Crystal, Symmetry, Functional, E_f [eV/atom]
LaPtSi3, #107, DFT (r2SCAN), -0.9
Sr3NiGa10, #47, DFT (r2SCAN), -0.5
La2Ni2Cu3, C2/m, DFT (r2SCAN), -0.2
Ba2IrAgZn6, #225, DFT (r2SCAN), -0.2
Li3OsO4, #13, DFT (r2SCAN), -1.8
K2TlCrCl6, #14, r²SCAN+U+rVV10, -1.7
ZrCu7Ga5, #44, DFT (r2SCAN), -0.2
CrMn2Pt, #139, DFT (r2SCAN), -0.4
YNiIrSi2, I-4m2, DFT (r2SCAN), -1.0
Fe3CoP4, Pm, DFT (r2SCAN), -0.5
Mg3Rh4Ga, #123, DFT (r2SCAN), -0.6
Pt3CuZn2, P4/mmm, DFT (r2SCAN), -0.5